Computed values

Formula & Symmetry & Case & lab value & Method & Calculated electronic band gap [eV] \\
\hline
rhombohedral Ti$_{15}$TaS$_{32}$ & R$\bar{3}$m, rhombohedral & - & - & r2SCANh & 0.00 \\
triclinic Cu$_7$AgP$_{16}$ & P1, triclinic & - & - & DD-r2SCANH with spin-orbit coupling & 1.31 \\
β-Ga$_2$O$_3$ & C2/m, monoclinic & - & band gap = 4.9 eV (direct) & G0W0 with spin-orbit coupling & 4.84 \\
tetragonal Al$_2$SnSe & I$\bar{4}$2d, tetragonal & - & - & hybrid DFT (HSE06) & 1.60 \\
hexagonal ZrTiInN & P6$_3$mc, hexagonal & - & - & hybrid DFT (HSE06) & 0.00 \\
monoclinic La$_2$SiO$_5$ & - & - & optical gap = 4.94 eV (undoped, indirect-allowed Tauc plot, diffuse reflectance) & an optimally tuned hybrid with spin-orbit coupling & 7.05 \\
Zn27O26S & F-43m & - & - & hybrid DFT (HSE06) & 2.20 \\
monoclinic Bi$_3$SbSe$_6$ & P2$_1$/m, monoclinic & - & - & hybrid DFT (HSE06) & 1.15 \\
rhombohedral Bi$_6$TeO$_{12}$ & R$\bar{3}$, rhombohedral & - & - & hybrid DFT (HSE06) & 3.59 \\
Li2MgCdAs2 & P-4m2 & - & - & hybrid DFT (HSE06) & 1.55 \\
tetragonal Cd$_3$SiO$_5$ & P4/nmm, tetragonal & - & - & DD-RSH-CAM with spin-orbit coupling & 3.72 \\
monoclinic Rb$_2$Hg$_3$Br$_8$ & Cm, monoclinic & - & - & hybrid DFT (HSE06) & 3.18 \\
tetragonal ZnIn$_2$SnP$_4$ & I$\bar{4}$2m, tetragonal & - & - & an optimally tuned hybrid with spin-orbit coupling & 1.48 \\
In17Mo3SbO36 & P1 & - & - & hybrid DFT (HSE06) & 2.00 \\
monoclinic MnCr$_2$S$_4$ & C2/m, monoclinic & - & - & hybrid DFT (HSE06) & 1.85 \\
triclinic Be$_{16}$Si$_{16}$BiAs$_{15}$P$_{16}$ & P1, triclinic & start: r²SCAN & - & GW (G0W0@r2SCAN) & 1.81 \\